Simulation summary

- orthorhombic La3SbO7 (Cmcm): r2SCAN shifted to the HSE06 gap refractive index at 589 nm (along a) 2.02, refractive index at 589 nm (along b) 2.00, refractive index at 589 nm (along c) 2.02
- Rb2Fe2Br7 (P1): r2SCAN+U+rVV10 shifted to the HSE06 gap refractive index at 589 nm (at 56° from b) 1.93, refractive index at 589 nm (at 35° from b) 1.95, refractive index at 589 nm (at 40° from a) 2.10
- monoclinic perovskite BiScO3: r2SCAN shifted to the HSE06 gap refractive index at 589 nm (along b) 2.30, refractive index at 589 nm (at 33° from c) 2.34, refractive index at 589 nm (at 52° from a) 2.37
- orthorhombic NiInGaO4 (Imma): r2SCAN+U shifted to the HSE06 gap refractive index at 589 nm (along a) 2.00, refractive index at 589 nm (along b) 2.03, refractive index at 589 nm (along c) 2.01
- Ca(HF2)2 (Fddd): r2SCAN shifted to the HSE06 gap refractive index at 589 nm (along a) 1.43, refractive index at 589 nm (along b) 1.41, refractive index at 589 nm (along c) 1.37
- triclinic C30H28CuN8O6S2 (P-1): r2SCAN+rVV10 shifted to the HSE06 gap refractive index at 589 nm (at 24° from b) 1.65, refractive index at 589 nm (nearly perpendicular to the ab plane) 1.89, refractive index at 589 nm (at 40° from a) 2.06
- monoclinic Tl2PbI4 (C2/m): r2SCAN+rVV10 shifted to the HSE06 gap refractive index at 589 nm (at 6° from a) 2.67, refractive index at 589 nm (along b) 2.76, refractive index at 589 nm (nearly perpendicular to the ab plane) 2.79
- NaYTe4O10 (P42/nbc): r2SCAN shifted to the HSE06 gap refractive index at 589 nm (across c) 1.92, refractive index at 589 nm (along c) 2.08
- trigonal Cs2LiRhBr6 (P-3m1): r2SCAN+rVV10 shifted to the HSE06 gap refractive index at 589 nm (across c) 2.04, refractive index at 589 nm (along c) 2.03
- monoclinic C14H16N2O6S2 (P2_1/c): r2SCAN+rVV10 shifted to the HSE06 gap refractive index at 589 nm (at 53° from a) 1.68, refractive index at 589 nm (along b) 1.83, refractive index at 589 nm (at 28° from c) 1.84
- rhombohedral Cs2K2HgBi2 (R-3m): r2SCAN+rVV10 shifted to the HSE06 gap refractive index at 589 nm (across c) 2.63, refractive index at 589 nm (along c) 5.06
- RbMnPdCl6 (Cm): r2SCAN+U+rVV10 shifted to the HSE06 gap refractive index at 589 nm (along b) 0.38, refractive index at 589 nm (nearly perpendicular to the bc plane) 2.27, refractive index at 589 nm (at 4° from c) 2.40